{"formula": "Y₂NiF₈(110) surface", "sg": "C2/m, no. 12", "case": "thickness t = 16.5 Å", "xc": "r2SCAN+rVV10", "ionization potential [eV]": 5.42}
{"formula": "ordered PtS₀.₅Te₁.₅", "sg": "C2/m, no. 12", "case": "free-standing 2D crystal, 2-layer stack", "xc": "HSE06+D3(BJ)", "ionization potential [eV]": 4.77}
{"formula": "Ba₂CaWO₆(110) surface", "sg": "Fm3̄m, no. 225", "case": "thickness t = 8.9 Å", "xc": "r2SCAN+rVV10", "ionization potential [eV]": 5.47}
{"formula": "brookite TiO2", "sg": "Pbca", "case": "(010) surface, 4.6 Å film", "xc": "HSE06", "ionization potential [eV]": 9.25, "observed": "TiO2 (anatase, I41/amd): ionisation energy 7.3 eV (valence band maximum relative to vacuum)"}
{"formula": "ordered Rb₀.₅K₀.₅ZnP(112̄0) surface", "sg": "P3̄m1, no. 164", "case": "thickness t = 4.0 Å", "xc": "PBEsol", "ionization potential [eV]": 3.05}
{"formula": "ordered Ga₀.₅Al₀.₅Bi(110) surface", "sg": "I4̄2d, no. 122", "case": "thickness t = 9.0 Å", "xc": "HSE12", "ionization potential [eV]": 4.55}
{"formula": "ordered Mg₀.₅Zn₀.₅S₀.₅Se₀.₅(112̄0) surface", "sg": "R3m, no. 160", "case": "thickness t = 6.0 Å", "xc": "PBEsol", "ionization potential [eV]": 5.90}
{"formula": "Ag2PdSnF8", "sg": "P-1", "case": "(110) surface, 7.5 Å film", "xc": "HSE06", "ionization potential [eV]": 7.96}
{"formula": "ordered SrS₀.₂Se₀.₈(100) surface", "sg": "I4/mmm, no. 139", "case": "thickness t = 6.5 Å", "xc": "r2SCAN", "ionization potential [eV]": 3.83}
{"formula": "ordered Ge₀.₇₅Si₀.₂₅(110) surface", "sg": "I4̄2d, no. 122", "case": "15.9 Å film with H-terminated surfaces", "xc": "LDA", "ionization potential [eV]": 4.08}
{"formula": "Sr₂CdSb₂(100) surface", "sg": "Cmc2₁, no. 36", "case": "thickness t = 9.5 Å", "xc": "HSE06", "ionization potential [eV]": 4.07}
{"formula": "M'-type GdTaO₄(010) surface", "case": "thickness t = 5.5 Å", "xc": "PBEsol", "ionization potential [eV]": 7.40}
{"formula": "antifluorite Mg₂C(111) surface", "case": "thickness t = 18.8 Å", "xc": "HSE06", "ionization potential [eV]": 3.26}
{"formula": "MgCdZnTe₃", "case": "(010) surface slab, about 9 Å thick, orientation given in the ordered crystal's axes, with sulfur in place of the outermost tellurium", "xc": "GAM", "ionization potential [eV]": 5.50}
{"formula": "ordered Cs₀.₄Li₀.₆I(010) surface", "sg": "C2/m, no. 12", "case": "thickness t = 7.0 Å", "xc": "HSE06", "ionization potential [eV]": 5.95}
{"formula": "Y₂S₂Se(010) surface", "sg": "Immm, no. 71", "case": "thickness t = 10.7 Å", "xc": "HSE06", "ionization potential [eV]": 6.33}